First-principles data

Formula, Case, Functional, Remark, "R(Co-C) in the transition-state geometry, bond broken [Å]", Lower bound on the size of the imaginary frequency along the reaction coordinate at the TS [cm⁻¹]
bare Pt(111), "reaction Co(C5H5)(CO)* → Co(C5H5)* + CO* (further dissociation; following CoCp(CO)2 → Co(C5H5)(CO)* + CO*; the grafted Co is bonded to three Pt of the surface), 1.07 nm² cell", r2SCAN+rVV10, its electronic state is in doubt, 2.57, 129